Simulation summary

Q: What does HSE06+rVV10 on r2SCAN+rVV10 geometries give for one Ca atom on free-standing pristine monolayer 1H-MoTe2 (remark: not checked against measurements; assumes that the spin changes freely)?
A: The ΔE‡ for passage through the sheet, relative to the landing site is 1.65 eV.